Computed values

ZrP2S6 [P42/m] by hybrid DFT (HSE06) => electronic contribution to the dielectric constant 5.32, refr. index 2.31, Δn 0.353, below-bandgap Fresnel reflectance 0.156, α_el 31.1 Å³ per formula unit
trigonal Ba3Se2S [No. 164], hole carriers by HSE06 with spin–orbit coupling => thermopower at 300 K for a doping level of 1e+18 cm⁻³ 528 μV K⁻¹, thermopower at 300 K for a doping level of 1e+19 cm⁻³ 334 μV K⁻¹, thermopower at 300 K for a doping level of 1e+20 cm⁻³ 162 μV K⁻¹, thermopower at 300 K for a doping level of 1e+21 cm⁻³ 77 μV K⁻¹
rhombohedral Li4TaNb3O12 [No. 146], hole carriers by HSE06 with spin–orbit coupling => thermopower at 600 K for a doping level of 1e+18 cm⁻³ 836 μV K⁻¹, thermopower at 600 K for a doping level of 1e+19 cm⁻³ 637 μV K⁻¹, thermopower at 600 K for a doping level of 1e+20 cm⁻³ 440 μV K⁻¹, thermopower at 600 K for a doping level of 1e+21 cm⁻³ 251 μV K⁻¹
monoclinic palladium selenite (PdSeO3) [No. 11], hole carriers by HSE06 with spin–orbit coupling => maximum power factor per unit relaxation time (PF/τ) at 300 K 8.3 ×10¹⁰ W/(m K² s), maximum power factor per unit relaxation time (PF/τ) at 600 K 21 ×10¹⁰ W/(m K² s), maximum power factor per unit relaxation time (PF/τ) at 900 K 32 ×10¹⁰ W/(m K² s)
monoclinic LiSrSbS3 [No. 14], at 300 K by DFT (r2SCAN) => median phonon MFP for thermal transport 17 nm, κ-weighted median phonon speed 1.8 km/s, median lifetime of heat-carrying phonons 9.2 ps
tetragonal Ta5Ga3 [No. 140] by DFT (r2SCAN) => F_vib including zero-point energy at 50 K 29 meV per atom, F_vib including zero-point energy at 100 K 25 meV per atom, F_vib including zero-point energy at 200 K 5 meV per atom, F_vib including zero-point energy at 298 K -26 meV per atom, F_vib including zero-point energy at 600 K -165 meV per atom, F_vib including zero-point energy at 1000 K -408 meV per atom
trigonal Y2ScN3 [No. 164] by HSE06 with spin–orbit coupling => thermopower of the undoped material at 600 K assuming DOS-proportional scattering -482 μV K⁻¹, thermopower of the undoped material at 900 K assuming DOS-proportional scattering -382 μV K⁻¹
trigonal K2LiCoH6 [No. 164], at 300 K by DFT (r2SCAN) => intragranular κ_lat along the a axis (grain size 100 nm) 4.1 W/m-K, grain-interior phonon thermal conductivity parallel to b at 100 nm grain size 4.1 W/m-K, c-axis lattice thermal conductivity of a single 100 nm grain 8.6 W/m-K
monoclinic Ga2Se5 [No. 12], hole carriers by r2SCAN with spin–orbit coupling => thermopower at 300 K for a doping level of 1e+18 cm⁻³ 526 μV K⁻¹, thermopower at 300 K for a doping level of 1e+19 cm⁻³ 332 μV K⁻¹, thermopower at 300 K for a doping level of 1e+20 cm⁻³ 171 μV K⁻¹, thermopower at 300 K for a doping level of 1e+21 cm⁻³ 56 μV K⁻¹
CsIO3 [Pmn21] by DFT (r2SCAN) => r.m.s. amplitude of vibration of cesium parallel to the a axis at 298 K 0.137 angstrom, √⟨u_b²⟩ of Cs at 298 K 0.139 angstrom, root-mean-square displacement of cesium along the c axis at 298 K 0.138 angstrom, r.m.s. amplitude of vibration of iodine parallel to the a axis at 298 K 0.111 angstrom, √⟨u_b²⟩ of I at 298 K 0.110 angstrom, root-mean-square displacement of iodine along the c axis at 298 K 0.106 angstrom
Ca2AlVO5 [Cm], at 300 K by r2SCAN+U => intragranular κ_lat along the a axis (grain size 100 nm) 3.5 W/m-K, grain-interior phonon thermal conductivity parallel to b at 100 nm grain size 2.6 W/m-K, c-axis lattice thermal conductivity of a single 100 nm grain 3.7 W/m-K
Na3RhH6 [Pnma] by hybrid DFT (HSE06) => electronic contribution to the dielectric constant 3.16, refr. index 1.78, Δn 0.038, below-bandgap Fresnel reflectance 0.078, α_el 11.5 Å³ per formula unit
MgNb3O8 [Cm] by PBEsol+U (remark: signs depend on the cell's orientation) => piezoelectric charge coefficient d11 3.0 pC/N, piezoelectric charge coefficient d12 -0.2 pC/N, piezoelectric charge coefficient d13 -1.5 pC/N, piezoelectric charge coefficient d15 -0.7 pC/N, piezoelectric charge coefficient d24 -19.4 pC/N, piezoelectric charge coefficient d26 -1.9 pC/N
monoclinic MnCr(PO4)2 [No. 11] by r2SCAN+U => net magnetization 0.00 μB per atom
Heusler Pd2HfAl [No. 225] by DFT (r2SCAN) => slope of ω(P) for the highest-energy phonon 3.1 cm-1/GPa, −d ln ω_max/d ln V 2.26, minimum mode Grüneisen parameter for frequencies at or above 50 cm-1 2.26, bulk modulus B 170 GPa
orthorhombic MnSn2SbO8 [No. 65] by r2SCAN+U and PBEsol+U => ω_LO,max 762 cm-1